Computed values

thermal ALD of Ni2Si on Ni-terminated δ-Ni2Si(100) (axes b < a < c) from Ni(Me-amd)2, then Si2Cl6, then H2, doses: 10 Pa for 2 s then 100 Pa for 10 s then 100 Pa for 10 s, with 5 s purges, Me-amd: N,N'-dimethylacetamidinate / a mean-field microkinetic model on RPBE//rev-vdW-DF2 (worse than guessing on published processes) (remark: this model missed its lab check; growth from the precursor alone may be false; the precursor already loosens a ligand as it lands; the model has no sink for the precursor's carbon, so any that stays limits growth; unlimited, CVD-like growth from an endless supply of gas, off the film's composition) / net Ni gain per ALD cycle at a substrate temperature of 100 °C: 1900 atoms/nm² / net Si gain per ALD cycle at a substrate temperature of 100 °C: 0.00 atoms/nm² / net Ni gain per ALD cycle at a substrate temperature of 200 °C: 160000 atoms/nm² / net Si gain per ALD cycle at a substrate temperature of 200 °C: 0.00 atoms/nm² / net Ni gain per ALD cycle at a substrate temperature of 300 °C: 140000 atoms/nm² / net Si gain per ALD cycle at a substrate temperature of 300 °C: 0.00 atoms/nm²
thermal ALD of NiSi2 on Si-terminated NiSi2(111) from Ni(Me-amd)2, then SiHCl3, then H2, doses: 10 Pa for 2 s then 100 Pa for 10 s then 100 Pa for 10 s, with 5 s purges, Me-amd: N,N'-dimethylacetamidinate / a mean-field microkinetic model on RPBE//rev-vdW-DF2 (worse than guessing on published processes) (remark: this model missed its lab check; growth from the precursor alone may be false; the precursor already loosens a ligand as it lands; the model has no sink for the precursor's carbon, so any that stays limits growth; saturation is unsure, as dense layers rebuild the surface; self-limited growth, off the film's composition, with solid C favoured) / net Ni gain per ALD cycle at a substrate temperature of 400 °C: 1.5 atoms/nm² / net Si gain per ALD cycle at a substrate temperature of 400 °C: 0.00 atoms/nm²
thermal ALD of NiSi on Ni/Si-terminated NiSi(111) from NiCp2, then Si2Cl6, then H2, doses: 10 Pa for 2 s then 100 Pa for 10 s then 100 Pa for 10 s, with 5 s purges / a mean-field microkinetic model on rev-vdW-DF2 (worse than guessing on published processes) (remark: this model missed its lab check; the model has no sink for the precursor's carbon, so any that stays limits growth; no growth of NiSi, with solid C favoured; that may be false, as this functional puts deposition too far uphill; not yet steady) / net Ni gain per ALD cycle at a substrate temperature of 300 °C: 0.00 atoms/nm² / net Si gain per ALD cycle at a substrate temperature of 300 °C: 0.011 atoms/nm² / net Ni gain per ALD cycle at a substrate temperature of 400 °C: 0.050 atoms/nm² / net Si gain per ALD cycle at a substrate temperature of 400 °C: 0.046 atoms/nm²